Computed values

CaNi₄Cu in F4̄3m, #216 by r2SCAN => mean Bader basin volume (Ca) 11.2 Å³, mean Bader basin volume (Ni) 13.4 Å³, mean Bader basin volume (Cu) 14.4 Å³